DFT results

formula & symmetry & system & method & ΔE relative to the P3m1 ordered structure (33% unlike pairs) [meV per atom] \\
\hline
ordered Ga0.5Al0.5N & P3m1 & P3m1-type order, 17% pairs of dissimilar atoms & PBEsol & -1.221 \\